First-principles data

monoclinic Zn$_{2}$PdZr$_{2}$ (space group C2/m) by r2SCAN -> intraband plasma frequency 3.08 eV, root-mean-square Fermi velocity 2.90 ×10⁵ m/s, resistivity–mean free path product (ρλ) 16.3 ×10⁻¹⁶ Ω m², min. plasma freq. 2.78 eV, largest principal value of ω$_{p}$ 3.58 eV, resistivity–mean free path product along the best axis 12.1 ×10⁻¹⁶ Ω m²
tetragonal Pt$_{9}$Ti$_{2}$Zr (space group P4/mmm) by r2SCAN -> reflectance at 450 nm 62 %, reflectance at 550 nm 62 %, reflectance at 633 nm 60 %, reflectance at 650 nm 60 %
Co3Zn (space group P4/mmm) by r2SCAN (remark: metallic, and in good metals electrons carry most of the heat) -> B/G 2.03, longitudinal sound velocity v$_{L}$ 5.78 km s⁻¹, transverse sound velocity 3.15 km s⁻¹, average acoustic velocity 3.52 km s⁻¹, Θ$_{D}$ 465 K, glass limit of κ$_{lat}$ 1.3 W/mK
Ru2PdGa4 (space group I4/mmm), 99Ru Mössbauer spectrum by r2SCAN -> δ$_{IS}$ (Ru, rel. to Ru metal) -0.58 mm/s, nuclear quadrupole coupling constant of ruthenium 0.36 mm/s, EFG tensor eigenvalue V$_{zz}$ for Ru 4.60 ×10²¹ V/m², (V$_{xx}$ − V$_{yy}$)/V$_{zz}$ at the Ru site 0.65
tetragonal Ta$_{2}$AgLaO$_{7}$ (space group I$\bar{4}$m2) by r2SCAN -> E above hull 57 meV/atom, cohesion energy 6.76 eV/atom, density 7.37 g cm⁻³, E$_{form}$ (SOC) -2.879 eV/atom
monoclinic Ta$_{5}$HfC$_{4}$ (space group C2/m) by r2SCAN -> EFG tensor eigenvalue V$_{zz}$ for Hf -1.68 ×10²¹ V/m², (V$_{xx}$ − V$_{yy}$)/V$_{zz}$ at the Hf site 0.77, abs(C$_{Q}$) for Hf 137 MHz, frequency of the uppermost Hf NQR line 27.5 MHz
Fr2AgCmCl6 (space group Fm-3m) by r2SCAN+rVV10 -> width of the fully spin-polarized energy window below the VBM 0.25 eV, fully spin-polarised energy range at the bottom of the conduction band 0.57 eV
orthorhombic IrTiZr (space group Pnma) by r2SCAN -> real relative permittivity (n² − k²) at 633 nm 4.7, imaginary part of the dielectric function at 633 nm 23
triclinic PuScBr$_{4}$ (space group P$\bar{1}$) by r2SCAN+rVV10 -> calculated VBM–CBM gap 0.12 eV
monoclinic Sn$_{2}$NpRbBr$_{8}$ (space group P2/m) by r2SCAN+U -> EFG tensor eigenvalue V$_{zz}$ for Rb -1.41 ×10²¹ V/m², (V$_{xx}$ − V$_{yy}$)/V$_{zz}$ at the Rb site 0.60, abs(C$_{Q}$) for Rb 4.57 MHz, frequency of the uppermost Rb NQR line 2.42 MHz, EFG tensor eigenvalue V$_{zz}$ for Sn -3.59 ×10²¹ V/m², (V$_{xx}$ − V$_{yy}$)/V$_{zz}$ at the Sn site 0.82
triclinic ReAcO$_{4}$F$_{2}$ (space group P1) by r2SCAN + SOC -> r2SCAN+SOC band gap 4.49 eV
orthorhombic AlNb$_{4}$C$_{2}$ (space group Cmcm) by r2SCAN -> Nb 4d projected DOS at the Fermi level (states/eV per Nb atom) 0.62, Al 3p projected DOS at the Fermi level (states/eV per Al atom) 0.12, C 2p projected DOS at the Fermi level (states/eV per C atom) 0.083